Calculated properties

DFT (r2SCAN) gives rhombohedral HoAl3 in R-3m, no. 166 a volume-normalized absorption cross section of a small nanosphere in water (400–700 nm) of 10 μm²/μm³ and a volume-normalized absorption cross section of a small nanosphere in water (700–1350 nm) of 4.2 μm²/μm³.
r2SCAN+U predicts that SrCuRuO6 in C2 has a formation energy of -1.3 eV atom⁻¹.
DFT (r2SCAN) gives La2Ni5Ga3 in Ibam a resistivity–mean free path product along the worst axis of 23.4 ×10⁻¹⁶ Ω m².
r2SCAN+rVV10 gives triclinic C7H7ClN4O in P-1, no. 2 an E_above_hull of 379 meV/atom, a cohesive energy of 4.72 eV atom⁻¹ and a density ρ of 1.63 g cm⁻³.
DFT (r2SCAN) predicts that orthorhombic TbWC2 in Pnma, no. 62 has a real part of the relative permittivity at 633 nm of 5.4 and an ε″(633 nm) of 19.
DFT (r2SCAN) gives orthorhombic Hf4Ru3Pd in Pmmm, no. 47 a principal EFG component Vzz at the Pd site of 2.87 ×10²¹ V/m², an asymmetry parameter of the electric field gradient at Pd of 0.39, a Pd quadrupolar coupling magnitude of 45.9 MHz and a max. NQR freq. (Pd) of 13.4 MHz.
DFT (r2SCAN) gives tetragonal EuRu2GeAs in I4mm, no. 107 a N_4p(EF) of As in states/(eV·As atom) of 0.15.
DFT (r2SCAN) gives Pt2CuAu8 in C2/m a Bader partial charge averaged over Pt sites of -0.09 e, a Bader partial charge averaged over Cu sites of 0.45 e and a Bader partial charge averaged over Au sites of -0.03 e.
DFT (r2SCAN) gives hexagonal BaPdAl9 in P63/mmc, no. 194 a L* (CIELAB colour) of 86, an a* value of 0.00, a CIELAB b* (+ yellow, − blue) of -2 and a CIE 1976 a,b chroma of 2.
DFT (r2SCAN) gives tetragonal Ca5Ge2Bi in I4/mcm, no. 140 a Bader partial charge averaged over Ca sites of 1.31 e, a Bader partial charge averaged over Ge sites of -1.99 e and a Bader partial charge averaged over Bi sites of -2.24 e.
r2SCAN+rVV10 shifted to the HSE06 gap gives RbTaH2Cl8 in P-1 a n(0) of 1.80, an optical permittivity ε_opt of 3.24, a refractive index at a wavelength of 589 nm of 1.86, a zero-frequency electronic birefringence Δn(0) of 0.056, a birefringence value (Δn) at λ = 589 nm of 0.059 and an Abbe number of 19.
DFT (r2SCAN) predicts that monoclinic Y2HfO5 in P21/c, no. 14 has a hole effective mass along b of 3.5 m_e, a hole effective mass mh* at 10° from the (001) normal of 4.3 m_e and a hole mass 10° off the a-axis of 5.8 m_e.
r2SCAN+U gives rhombohedral Ag2UBr6 in R-3, no. 148 a principal EFG component Vzz at the Ag site of 1.15 ×10²¹ V/m², an asymmetry parameter of the electric field gradient at Ag of 0.00, a principal EFG component Vzz at the Br site of 10.8 ×10²¹ V/m², an asymmetry parameter of the electric field gradient at Br of 0.64, a Br quadrupolar coupling magnitude of 80.3 MHz and a max. NQR freq. (Br) of 42.9 MHz.
DFT (r2SCAN) predicts that tetragonal PdPt2Al2 in P4/mbm, no. 127 has a N_4d(EF) of Pd in states/(eV·Pd atom) of 0.34, a N_5d(EF) of Pt in states/(eV·Pt atom) of 0.21 and a N_3p(EF) of Al in states/(eV·Al atom) of 0.30.
DFT (r2SCAN) predicts that trigonal CsGaCr2O8 in P-3m1, no. 164 has a density of states effective mass for electrons of 12 m_e, an electron effective density of states (Nc) at 300 K of 1.1e+21 per cm³, an energy difference between the first and second conduction bands of 0.00 eV, a mh* of 2.8 m_e, a density of states effective mass of holes of 4.5 m_e and a Nv at 300 K of 2.4e+20 per cm³.
r2SCAN+U+rVV10 gives Na2TlMnCl6 in R3 a volume of 25 Å^3/atom.